Within DD-PBE0 on HSE06 geometries, the point defect Tc_{Zr} in monoclinic zirconia in P2₁/c (charge -3, spin 1, about C1 symmetry, nucleus: Tc with 4 O at 1.98 to 2.13 Å and 2 Zr at 2.71 to 2.75 Å, part of the defect and with the most spin) (remark: transition-metal guests' couplings missed their lab check; this charge is never the stable one; the ground state is unsure; the orbital term is left out, and may be large) is found to have an isotropic hyperfine coupling constant a_iso of ⁹⁹Tc of -300 MHz and a technetium-99 anisotropic hyperfine coupling b (A∥ = a + 2b) of 66.9 MHz. The point defect Tc_{Al} in alpha-alumina (charge 0, spin 1, about C1 symmetry, nucleus: Tc with 6 O at 2.00 to 2.06 Å, part of the defect and with the most spin) was studied in DD-PBE0 on HSE06 geometries (remark: transition-metal guests' couplings missed their lab check; the orbital term is left out, and may be large), where its isotropic hyperfine coupling constant a_iso of ⁹⁹Tc equals -389 MHz and its technetium-99 anisotropic hyperfine coupling b (A∥ = a + 2b) equals 73.9 MHz. Within HSE06, Tc on Ti's site in rutile TiO2 in P42/mnm (charge -2, spin 3/2, about Cs symmetry, nucleus: Tc with 6 O at 1.97 to 2.06 Å, part of the defect and with the most spin) (remark: transition-metal guests' couplings missed their lab check; this charge is never the stable one; the orbital term is left out, and may be large) is found to have an isotropic hyperfine coupling constant a_iso of ⁹⁹Tc of -244 MHz and a technetium-99 anisotropic hyperfine coupling b (A∥ = a + 2b) of 40.6 MHz.